Calculated properties

ωB97M-V//ωB97X-D3(BJ) run on gas-phase dissociative ionization e⁻ + AlMe(NHtBu) → Al(NHtBu)⁺ + CH3 + 2 e⁻ (remark: not checked against measurements) finished: thermodynamic energy threshold E_thr at 0 K = 9.41 eV
HSE06 hybrid DFT run on H at an interstitial site in amorphous In-Zn oxide (In:Zn = 1:1 at. ratio), 162-atom sample no. 4 (remark: a learned potential made the glass; not checked against measurements; the RPA puts such levels lower in energy; corrected for the glass's own relaxation) finished: (+1/-1) CTL below the CBM (minimum-energy site for each charge, hydridic H only at -1) = -1.21 eV, CTL (+1/-1) depth from the CBM, most stable site at each charge = -0.73 eV
DFT-LDA run on perovskite SrTiO3 with 4 Ca for Sr in 8 formula units, one quasi-random cell, (110) film at -2% biaxial strain, space group Pm (remark: not checked against measurements; the perovskite cell's tilts and polarity may come from its cation order; for one orientation of the dopants) finished: strain energy E_strain relative to the zero-stress cell = 48.1 meV per formula unit
PBE0-D3(BJ) run on gas-phase reaction CH3CH(CH3)NCHCH3 → CH3CHNCHCH3 + CH3 (remark: not checked against measurements) finished: molar reaction enthalpy at 298 K = 300.4 kJ mol⁻¹, reaction entropy at 298 K and 1 bar = 172 J/(mol K)
rev-vdW-DF2//r2SCAN+rVV10 run on bare W(110), reaction MoOF4 → MoF4* + O* at a full inhibitor layer of (dimethylamino)trimethylsilane (bound by SiMe3(NMe2) → SiC5H14N* + ½ H2; 2.0 per nm²), less one molecule per cell,, 1.48 nm² cell (remark: not checked against measurements; from a constrained structure, not a true saddle; its electronic state is in doubt) finished: ΔE_TS (vs. separated reactants) = -4.17 eV, E_TS(inhibited) − E_TS(uninhibited), each at its best site = -0.58 eV
CCSD(T)//ωB97X-D3(BJ) run on dissociative attachment process e + PtCl3 → Cl⁻ + PtCl2 in the gas phase (remark: not checked against measurements) finished: thermodynamic energy threshold E_thr at 0 K = -1.72 eV
r2SCAN+rVV10 run on anatase phase of TiO2, (112) film at +0.5% biaxial strain, space group C2/c (remark: not checked against measurements) finished: calculated energy band gap = 2.54 eV
HSE06 on r2SCAN geometries run on amorphous InGaZnO4 of low density (5.53 g/cm³), H atom (neighbours In at 1.94 Å (which has 4 O), In at 1.97 Å (4 O); nearest O at 2.66 and 2.71 Å) at an O vacancy holding one H (charge +1; as H on metal; the missing O was bonded to 4 In; nearest metals In at 2.2 Å, In at 2.3 Å, In at 2.5 Å, In at 2.5 Å and Ga at 3.5 Å) (remark: such values missed their lab check, which had only other elements; a learned potential made the glass) finished: ²H quadrupole coupling C_Q (eQV_zz/h) = -0.032 MHz, η_Q = 0.75